amorphous La2Si2O7 with one added Rh atom, 0 charge state, average over supercells by PBEsol on r²SCAN geometries (remark: not checked against measurements; a learned potential made the glass) -> activation barrier for moving 10 Å from the ground-state site 1.70 eV
extra Ge atom in amorphous SiOₓ with x = 1.5, 0 charge state, average over supercells by PBEsol on r²SCAN geometries (remark: not checked against measurements; the glass is a bond-switching model) -> activation barrier for moving 10 Å from the ground-state site 2.30 eV
amorphous MgSiO3 with one added Co atom, 0 charge state, average over supercells by r2SCAN meta-GGA (remark: not checked against measurements; a learned potential made the glass) -> activation barrier for moving 10 Å from the ground-state site 1.43 eV
amorphous ZrSiO4 with one added Ru atom, 0 charge state, average over supercells by r2SCAN meta-GGA (remark: not checked against measurements; a learned potential made the glass; an electronic state is unsure) -> activation barrier for moving 10 Å from the ground-state site 1.98 eV
an extra Ir atom in amorphous TiSi2O6, charge 0, mean over cells by HSE06 on r²SCAN geometries (remark: not checked against measurements; a learned potential made the glass) -> activation barrier for moving 10 Å from the ground-state site 1.98 eV
amorphous SrTiO3 with one added Co atom, 0 charge state, average over supercells by r2SCAN meta-GGA (remark: not checked against measurements; a learned potential made the glass; charge or spin leaves the guest in some cells) -> activation barrier for moving 10 Å from the ground-state site 1.61 eV
amorphous TeO2 with one added Mo atom, 0 charge state, average over supercells by PBEsol on r²SCAN geometries (remark: not checked against measurements; a learned potential made the glass; a saddle is unconfirmed; a lower path may be missing) -> activation barrier for moving 10 Å from the ground-state site 4.43 eV
amorphous GeSe2 with one added Ag atom, +1 charge state, average over supercells by PBEsol on r²SCAN geometries (remark: not checked against measurements; a learned potential made the glass; the guest binds to a flaw of the glass in some cells) -> activation barrier for moving 10 Å from the ground-state site 0.58 eV
an extra Rh atom in phosphosilicate glass with one P to eight Si, charge +1, mean over cells by r²SCAN+rVV10 on r²SCAN geometries (remark: not checked against measurements; the glass is a bond-switching model) -> activation barrier for moving 10 Å from the ground-state site 1.24 eV
an extra Ru atom in amorphous SrTiO3, charge +2, mean over cells by HSE06 on r²SCAN geometries (remark: not checked against measurements; a learned potential made the glass; a lower path may be missing) -> activation barrier for moving 10 Å from the ground-state site 2.96 eV
palladium interstitial in hydrogenated silicon nitride glass (SiN:H), 20 at.% hydrogen, 0 charge state, average over supercells by r²SCAN+rVV10 on r²SCAN geometries (remark: not checked against measurements; the glass is a bond-switching model; the guest binds to a flaw of the glass in some cells) -> activation barrier for moving 10 Å from the ground-state site 1.47 eV
single La atom inserted into an amorphous SiCN:H network with 21 at.% H, +1 charge state, average over supercells by r2SCAN meta-GGA (remark: not checked against measurements; the glass is a bond-switching model; the guest binds to a flaw of the glass in some cells; a lower path may be missing; the glass settles at the lowest site, which raises the barrier) -> activation barrier for moving 10 Å from the ground-state site 4.22 eV
amorphous Ta3N5 with one added Rh atom, +3 charge state, average over supercells by HSE06 on r²SCAN geometries (remark: not checked against measurements; a learned potential made the glass; charge or spin leaves the guest in some cells; a lower path may be missing) -> activation barrier for moving 10 Å from the ground-state site 3.03 eV
an extra Ru atom in amorphous TeO2, charge 0, mean over cells by r²SCAN+rVV10 on r²SCAN geometries (remark: not checked against measurements; a learned potential made the glass; a lower path may be missing) -> activation barrier for moving 10 Å from the ground-state site 2.90 eV
amorphous Nb2O5 with one added Co atom, +2 charge state, average over supercells by PBEsol on r²SCAN geometries (remark: not checked against measurements; a learned potential made the glass) -> activation barrier for moving 10 Å from the ground-state site 1.41 eV
amorphous La2Si2O7 with one added Ni atom, +1 charge state, average over supercells by HSE06 on r²SCAN geometries (remark: not checked against measurements; a learned potential made the glass; may be too low, as a lower state was found; a lower path may be missing) -> activation barrier for moving 10 Å from the ground-state site 1.77 eV
single Mn impurity in OSG (SiCOH) with a CH3/Si ratio of 1, +1 charge state, average over supercells by HSE06 on r²SCAN geometries (remark: not checked against measurements; the glass is a bond-switching model) -> activation barrier for moving 10 Å from the ground-state site 0.98 eV
an extra Zn atom in amorphous GeO2, charge +2, mean over cells by HSE06 on r²SCAN geometries (remark: not checked against measurements; a learned potential made the glass) -> activation barrier for moving 10 Å from the ground-state site 1.41 eV
interstitial W in borosilicate glass at 4 B : 15 Si, 0 charge state, average over supercells by r²SCAN+rVV10 on r²SCAN geometries (remark: not checked against measurements; the glass is a bond-switching model; a saddle is unconfirmed) -> activation barrier for moving 10 Å from the ground-state site 3.70 eV
single Ge impurity in hydrogenated a-SiC with 42% H, 0 charge state, average over supercells by DD-PBE0 on r²SCAN geometries (remark: not checked against measurements; the glass is a bond-switching model; an electronic state is unsure) -> activation barrier for moving 10 Å from the ground-state site 3.44 eV
single Ge impurity atom in glassy SiO2 with 1 OH group to 6 Si, 0 charge state, average over supercells by HSE06 on r²SCAN geometries (remark: not checked against measurements; the glass is a bond-switching model) -> activation barrier for moving 10 Å from the ground-state site 3.08 eV
an extra K atom in amorphous HfSiO4, charge +1, mean over cells by r²SCAN+rVV10 on r²SCAN geometries (remark: not checked against measurements; a learned potential made the glass; a lower path may be missing) -> activation barrier for moving 10 Å from the ground-state site 2.74 eV
an extra Ga atom in amorphous Zn2SiO4, charge +3, mean over cells by r2SCAN meta-GGA (remark: not checked against measurements; a learned potential made the glass; a lower path may be missing) -> activation barrier for moving 10 Å from the ground-state site 2.64 eV
amorphous La2O3 with one added Bi atom, +1 charge state, average over supercells by r2SCAN meta-GGA (remark: not checked against measurements; a learned potential made the glass; a lower path may be missing; a saddle is unconfirmed; the glass settles at the lowest site, which raises the barrier) -> activation barrier for moving 10 Å from the ground-state site 6.67 eV